{"compound": "Ru(CO)5* + O* → Ru(CO)4* + CO2* over Ru(0001) at an O precoverage of 5.0 per nm²", "system": "surface cell area 1.59 nm²", "method": "harmonic transition-state theory on rev-vdW-DF2", "remark": "this method missed its lab check on clean surfaces' barriers; a ligand is bound by another atom than usual; an adsorbed state may be short-lived; the barrier may be far too high, as the path may not begin at the reactant's lowest pose; may be too fast, as any rise to the separated fragments isn't counted", "log10 k_fwd (s⁻¹ per site, unit coverages) at 200 °C": -11.3, "log10 k_fwd (s⁻¹ per site, unit coverages) at 300 °C": -6.9, "log10 k_fwd (s⁻¹ per site, unit coverages) at 400 °C": -3.8}
{"compound": "reaction Si2H6* → 2 SiH3* on Ni/Si-terminated NiSi(111) precovered with 2.6 PF3 per nm²", "system": "surface cell area 1.16 nm²", "method": "RPBE//rev-vdW-DF2", "remark": "not checked against measurements", "ΔE_rxn (species adsorbed separately) [eV]": -1.11}
{"compound": "hydroxylated α-cristobalite SiO2(101) (single silanols, 4.9 OH/nm²)", "system": "C atom (in CH5GaN; bonded to 3 H and Ga) of the adsorbed product of the step O-GaMe2* + NH3 → O-GaMe(NH2)* + CH4 (earlier: GaMe3 binds at O-H and loses Me as CH4), coverage 0.61 × 10¹⁴ cm⁻²", "method": "PBEsol ΔSCF on r2SCAN+rVV10 geometries", "remark": "not checked against measurements; the product may have lower forms", "C 1s BE shift relative to C coordinated to 3 H and one Ga in trimethylgallium (TMG) vapor [eV]": 0.38}
{"compound": "hydroxylated alpha-Al2O3 (0001) carrying 15.3 × 10¹⁴ bridging OH/cm²", "system": "band of the bend of OH bonded to two Al (the highest in wavenumber of 3 such; 3 modes per cell) at the reacting site before the step O-H* + Si(nPr)Cl3 → O-Si(nPr)Cl2* + HCl, cell area 1.4 nm²", "method": "rev-vdW-DF2", "remark": "not checked against measurements", "infrared intensity I_⊥ (per cell, field perpendicular to the surface plane) [km/mol]": 25}
{"compound": "aqueous oxidation of the Si(OH)-Si back bond at a corner site of an H-capped Si10 cluster modelling silicon (111), by H2O2 with NH3", "system": "explicit solvation +3 H2O, 1 M etchant, components pre-bound, alternative to the lowest path located, stepwise oxidation", "method": "ωB97M-V/SMD//B3LYP-D4", "remark": "this method missed its lab check", "largest free energy barrier at 25 °C measured from the reactants or any preceding minimum [kJ/mol]": 66.4}
{"compound": "monoclinic hafnium dioxide", "system": "In-Ta pair (InHf–TaHf), minimum-energy configuration at every charge state", "method": "DFT (r2SCAN)", "remark": "not checked against measurements", "transition level ε(1-/0) measured from the VBM [eV]": 4.07, "∂(ε(0/-1) − E_VBM)/∂P [meV/GPa]": 22, "d[E_C − ε(0/-1)]/dP [meV/GPa]": -17}
{"compound": "bare Pt(111)", "system": "reaction OH* → O* + H* (ligand's decomposition on a metal; following H2O → OH* + H), 1.07 nm² cell", "method": "rev-vdW-DF2//r2SCAN+rVV10", "remark": "not checked against measurements; its electronic state is in doubt", "activation energy [eV]": 0.97, "activation energy of the reverse reaction [eV]": 0.68}
{"compound": "3C-SiC (F-43m) with Zn on 6.25% of the Si sites (3.0×10²¹ cm⁻³)", "system": "periodic array of neutral dopants, at the undoped r2SCAN lattice, no spin-orbit coupling", "method": "LAK on r2SCAN geometries", "remark": "not checked against measurements; its carriers are neither clearly free nor bound; the valence band edge is ill-defined", "energy of the lowest minority-spin VBM-derived level relative to the undoped VBM [eV]": -0.415, "spectral weight of the lowest VBM-derived level (minority spin) [%]": 46, "doping-induced energy shift of the second-lowest VBM sublevel, minority spin [eV]": 0.765, "VBM spectral weight in the second lowest of its split levels (minority spin) [%]": 48}
{"compound": "polar orthorhombic (Pca21) HfO2 with Al on 6.25% of the cation sites and Ta on 6.25% of the cation sites", "system": "clamped to the polar phase's (001) plane at -2% biaxial strain, in its own lowest orientation, one quasi-random Hf28Al2Ta2O64 cell", "method": "DFT (LDA)", "remark": "not checked against measurements", "energy relative to the polar orthorhombic Pca2_1 film [meV per formula unit]": -17.5}
{"compound": "A-lanthanum(III) oxide", "system": "Al-Hf pair (AlLa–HfLa), charge +1, atom: O with 1 Al at 1.80 Å, 1 Hf at 2.12 Å and 2 La at 2.48 to 2.49 Å, 1.8 Å from the defect", "method": "PBEsol ΔSCF on r2SCAN geometries", "remark": "such values missed their lab check", "O 1s BE shift referenced to the same crystallographic site in the pristine host [eV]": 0.83, "O 1s BE shift referenced to the mean over O sites in the pristine host [eV]": 0.96}
{"compound": "Si3N4 (amorphous, surface F: 4.3 nm⁻², surface NH: 4.3 nm⁻²)", "system": "etch step (*N)3SiF + Cl(g) → (*N)2SiClF + *N• (Cl• breaking the Si-N back bond, from the Si side), site Si initially bonded to F (1.58 Å), N (1.73 Å), N (1.77 Å) and N (1.80 Å), breaking the 1.80 Å bond, 1.16 nm² cell", "method": "rev-vdW-DF2//r2SCAN+rVV10", "remark": "not checked against measurements; its edge-sharing tetrahedra may be unusually reactive; one patch of a glass that a learned potential made; one site of one small amorphous model; the surface is metastable, as it has a lower form; without the halogen atom's spin-orbit coupling", "product energy minus the sum of the isolated reactant energies [eV]": -1.32}
{"compound": "Ge(100)-(2×1), with one H on each dimer atom", "system": "etch step (*Ge)2GeBr2 + Br(g) → (*Ge)GeBr3 + *Ge• (Br• breaking the Ge-Ge back bond; once the site has reacted with 1 HBr), 1.28 nm² cell", "method": "RPBE//r2SCAN+rVV10", "remark": "r2SCAN+rVV10 missed its lab check on barriers; a barrierless path may exist; its electronic state is in doubt; semilocal DFT tends to lower or remove radicals' barriers; the path was followed in a higher electronic state; the saddle covers only part of the step; without the halogen atom's spin-orbit coupling", "relative energy of the transition state, with the separated reactants as zero [eV]": -0.79}
{"compound": "a-InGaZnO4 (low density, 5.53 g/cc)", "system": "H atom (neighbours In at 1.78 Å (which has 3 O); nearest O at 2.73 and 2.77 Å) at an O vacancy with one H 2.6 Å away (charge 0; as H on metal; the missing O was bonded to 4 In; the metals nearest to the vacant site are In at 2.1 Å, In at 2.2 Å, In at 2.6 Å, In at 2.7 Å and Ga at 3.6 Å)", "method": "LAK on r2SCAN geometries", "remark": "a learned potential made the glass; this form is never the stable one in HSE06", "s contribution to the local spin moment in the PAW sphere [electrons]": 0.016}
{"compound": "step MoF5* + H* → MoF4* + HF* on Mo5Si3(110) with Si termination", "method": "r2SCAN+rVV10//rev-vdW-DF2", "remark": "this method puts whole depositions too far uphill", "ΔE_rxn (species adsorbed separately) [eV]": 1.58}
{"compound": "4H-SiC", "space_group": "P63mc", "system": "Be on Si's site next to S on C's site, 4H polytype, charge 0, on the C site with 4 Si at 1.89 Å and the Si site with 4 C at 1.89 to 1.90 Å", "method": "DFT (r2SCAN)", "remark": "such values missed their lab check", "mean initial-state C 1s binding energy shift of 3 atoms at 2.3 Å from the defect centre, relative to the pristine crystal [eV]": -0.87}
{"compound": "CH3N(CH3)CHC(CH3)O adsorbed on the Al/Cu-terminated (001) surface of η2-CuAl, indexed with b < c < a", "method": "RPBE//rev-vdW-DF2", "remark": "the same calculation in rev-vdW-DF2 missed its lab check", "E_f (vs. CH4(g), H2O(g), NH3(g), H2(g)) [eV]": 5.38}